compound  space group  functional  second-order elastic constant C16 [GPa]
NbPd4  I4/m  r²SCAN  -26.5